CO on the bare TaC(100) surface (coverage 0.78 × 10¹⁴ cm⁻², molecular state) was studied in RPBE, where its shortest adsorbate–surface C–Ta distance equals 2.17 angstrom.